Computed values

According to r2SCAN+rVV10, a CuInP2S6-type monolayer of CuBiP2Se6 in its polar form (the polar form is taken with its dipole pointing up, in an applied vertical field D/ε0, positive upward, atoms held fixed, steps are vacuum above minus below, without the applied field's own drop) (remark: not checked against measurements) has an electrostatic potential step at -2 V/nm of -831.4 mV, an electrostatic potential step at -1 V/nm of -270.8 mV, an electrostatic potential step at -0.4 V/nm of 65.5 mV, an electrostatic potential step at 0 V/nm of 289.7 mV, an electrostatic potential step at 0.4 V/nm of 513.9 mV and an electrostatic potential step at 1 V/nm of 850.2 mV.